DFT results

| crystal | symmetry | method | volume [Å³/atom] |
|---|---|---|---|
| Na2YPuO6 | R3, #146 | r²SCAN+U | 14 |
| La2Pd3PtGa4 | P-4m2, #115 | DFT (r2SCAN) | 20 |